Simulation summary

- Hf3SnO8 in I-42m: DFT-PBEsol electron effective mass m* 0.67 mₑ
- Pb2ZrSnO6 in Amm2: DFT-PBEsol electron effective mass m* 0.46 mₑ
- ZrTiO4 in Cmmm: DFT-PBE (remark: doubtful) electron effective mass m* 0.95 mₑ
- PbSnI6 in R3: PBEsol+D3 electron effective mass m* 0.99 mₑ